{"formula": "L12 Ni3Fe", "xc": "DFT-r2SCAN", "DOS near E_F (about ±0.2 eV) [states/eV per atom]": 0.591, "spin polarisation of the electronic states near the Fermi level [%]": -57.73, "largest on-site spin moment [Bohr magnetons]": 3.169, "measured": "ordered moment = 3 μB (for Fe, ordered alloy, approximate value, neutron scattering)"}